Calculated properties

Calculations on substitutional Ge on the Zn site (Ge_Zn) in inverse spinel zinc orthostannate (space group P4122, #91) (lattice site of multiplicity 4 and Wyckoff letter a, bonded to 6 O, bond lengths averaging 2.13 Å) with r2SCAN with HSE06 band edges (remark: a further charge may be stable; a lower state may be missing) yield an upper limit of the stable charge-state range of 2 e and a lowest charge state that is stable of 0.00 e. With harmonic transition-state theory on rev-vdW-DF2, we obtain for CH2C* → CH2* + C* on Al-terminated Al3Ti(110) (remark: this method missed its lab check on barriers; the saddle has no imaginary mode on a rigid slab) a log10 k_fwd (s⁻¹) at 200 °C of -2.0, a log10 k_fwd (s⁻¹) at 300 °C of 0.7, a log10 k_fwd (s⁻¹) at 400 °C of 2.6 and a log10 k_b (s⁻¹ per site, unit coverages) at 300 °C of 5.6. Calculations on the step Ir(c-CCHCHCHCH)(C2H4)2(ad) → Ir(C2H4)2(ad) + c-CCHCHCHCH(ad) at the Al/Ir-terminated (110) face of IrAl with rev-vdW-DF2 (remark: this method missed its lab check) yield an activation energy (E_a) relative to the adsorbed reactant state of 0.79 eV. Calculations on the reaction Si-CH3 + NH3 → Si-NH2 + CH4 of one molecule with one Si-CH3 bond in hydrogenated amorphous silicon carbide (SiC:H) with 42% H (modelled as Si40C44H60) (mean over 3 typical bonds) with rev-vdW-DF2 on r2SCAN+rVV10 geometries (remark: the same calculation in r2SCAN+rVV10 missed its lab check on reaction energies; the glass is a bond-switching model) yield an E(reacted glass) + E(gas-phase by-product) − E(pristine glass) − E(gas-phase reactant) of -0.68 eV. With HSE06 on r2SCAN+rVV10 geometries, we obtain for a 4-layer stack of BN in Ab Ca Ac Ca stacking (registry given bottom first, anions in caps) (remark: not checked against measurements) a V_2 − V_1 (mean electrostatic potential at each layer's atoms, layers numbered from the bottom) of -88.0 mV, a V_3 − V_2 (mean electrostatic potential at each layer's atoms, layers numbered from the bottom) of -1.5 mV and a V_4 − V_3 (mean electrostatic potential at each layer's atoms, layers numbered from the bottom) of -22.1 mV. Calculations on substitutional Nb on the Mg site (Nb_Mg) in MgO (magnesium oxide) with G0W0 from r2SCAN + r2SCAN relaxation energies (remark: less sure for a partly filled d or f shell; an unsure finite-size correction; the host's gap may be too narrow; not converged with the cell's size; not checked against measurements) yield an ε(+3/+2) − E_v of 3.27 eV. With rev-vdW-DF2 with HSE06 band edges, we obtain for substitutional Pt on the Ga site (Pt_Ga) in CuAu-ordered Ga0.5Al0.5As (space group P-4m2, #115) (ordered alloy, elemental reference states for all atomic chemical potentials) (remark: not checked against measurements) a defect formation energy with E_F halfway between the VBM and CBM of 2.01 eV and a ground-state defect charge for E_F − E_V = E_g/2 of 0.00 e. Calculations on an O atom (bonded to C and Hf) of intact adsorbed Hf(OMe)4 on clean Mo(110) surface (adsorbed at a surface density of 0.89 × 10¹⁴ per cm²) with RPBE ΔSCF on r2SCAN+rVV10 geometries (remark: not checked against measurements; the hole is probably overscreened in this small cell) yield a core-level O 1s binding-energy shift (relative to O bonded to C and Hf in gaseous Hf(OMe)4, after adding the adsorbate-free surface's work function) of -0.80 eV. Calculations on the coherent Ti/MgO(100) film-substrate system, with Ti strained to the bare substrate (2-monolayer film) with r2SCAN+rVV10 yield a work function Φ of 3.92 eV, a d_min between first-ML atoms and substrate O of 2.20 angstrom, an unsigned Hirshfeld spin moment per atom in the outermost layer of 0.57 μ_B and a d-band center of the top layer relative to the Fermi level of 0.78 eV. With transition-state theory on rev-vdW-DF2//r2SCAN+rVV10, we obtain for the reaction O-H* + MoCl5 → O-MoCl4* + HCl at a full inhibitor layer of ethanol (bound by EtOH + OH* → C2H5O* + H2O; 5.4 per nm²), less one molecule per cell, on OH-terminated amorphous Al2O3 (7.2 OH nm⁻²) (1.11 nm² supercell, gas pressure 10 Pa) (remark: not checked against measurements; from a constrained structure, not a true saddle; one patch of a glass that a learned potential made; the slab has a lower form; with estimated vibrations) a common logarithm of the net per-site reaction rate in s⁻¹ at 250 °C, competition from other reactions ignored of -12.5, a common logarithm of the net per-site reaction rate in s⁻¹ at 400 °C, competition from other reactions ignored of -10.3 and a common logarithm of the net per-site reaction rate in s⁻¹ at 550 °C, competition from other reactions ignored of -8.8. With ωB97X-D3(BJ), we obtain for the reactant complex of the gas-phase ligand exchange Ir(CH2CHCH2)(CO)3 + Al(CH3)3 → Ir(CH3)(CO)3 + Al(CH2CHCH2)(CH3)2 (singlet) a d(Al–C) for the bond formed by the reaction of 3.08 angstrom and a Mayer bond order for the aluminum–carbon bond established in the course of the reaction of 0.00. Calculations on the (02-21) surface of Ni-Al compound Ni2Al3 (space group P-3m1, #164) (outer planes as cut: Al2/Al/Ni/Ni at depths of 0.0/0.1/0.8/0.9 Å, axes: 4.0 × 4.0 × 4.9 Å) with r2SCAN+rVV10//rev-vdW-DF2 (remark: not checked against measurements) yield a surface formation energy (at mid-range chemical potentials) of 2.1 J m-2. With PBEsol, we obtain for the Al vacancy on Al/Zr-terminated L12 Zr3Al(100) (top atoms shifted to the lowest form found in the cut's own cell) (remark: not checked against measurements) an E_f,eff (300 °C, stoichiometric bulk reference) of 1.03 eV. With HSE06, we obtain for S on W's site in free-standing monolayer WS2 (2H) under 2% biaxial tension (remark: such sites, shapes and spins missed their lab check) a net magnetic moment from spin at q = +1 of 1 μ_B, a net magnetic moment from spin at q = 0 of 0.0 μ_B and a net magnetic moment from spin at q = -1 of 1 μ_B. With r2SCAN ΔSCF, we obtain for a Ti atom (bonded to 5 N at 1.91 to 2.09 Å; 2.1 Å from the defect's centre; 0.4 Å into the electrode from the electrode's outer plane) at an O vacancy (1.6 Å into the monoclinic HfO2(010) from the electrode's outer plane) in a stack of monoclinic HfO2(010) between TiN(001) electrodes with 7.5 more O per nm² (remark: atoms' shifts narrowly missed their lab check; one small model of the interface; a lower structure may be missing) a Ti 2p chemical shift relative to the same atom in the absence of the defect of -0.46 eV. Calculations on beta-magnesium silver antimonide (relaxed using the r2SCAN functional) with PBEsol yield a ⟨v_F⟩ of 6.89 ×10⁵ m/s.